Computed values

When P substituting for S (next to 2 Hf and 1 Ti) in HfTiS2Se2 [Pm] (1 in 8) is calculated with SevenNet-l3i5 (machine-learned potential) (remark: doubtful: it includes the strain energy of another functional's geometry), the substitution energy is 2.1 eV.

We ran DFT-PBE on V substituting for Ta in Ta2NbAl9 [Fmmm] (1 in 6) and found that its substitution energy is 0.2 eV.

When Sb substituting for Sn (site 3 of 3) in CuSn3O4 [P4mm] (1 in 12) is calculated with DFT (LDA) (remark: doubtful: it includes the strain energy of another functional's geometry), the substitution energy is 0.3 eV.

We ran RPBE on Ge substituting for B in a sheet of AlBN2 (1 in 8) (remark: doubtful: it includes the strain energy of another functional's geometry) and found that its substitution energy is 3.2 eV.

When substitutional Bi on the Si site (Bi(Si)) in Cd2GeSiO6 [R3, rhombohedral] (substitution level 1/4) is calculated with PET-OMat-S (machine-learned potential), the substitution energy is 5.8 eV.

We ran MACE-MPA-0 (machine-learned potential) on Sb substituting for Si (site 1 of 2) in Sn3GeSi2N8 [Pm] (1 in 4) and found that its substitution energy is 4.2 eV.

We ran DFT-PBE on substitutional Rb on the Ba site (Rb(Ba)) in ordered Ba0.5Ca0.5Si2 [P2/m, monoclinic] (substitution level 1/4) and found that its substitution energy is 1.5 eV.

When substitutional Ta on the Sn site (Ta(Sn)) in BaPbSn2O6 (barium lead tin oxide) [I-42m, tetragonal] (substitution level 1/6) is calculated with DFT-PBE (remark: doubtful), the substitution energy is -4.3 eV.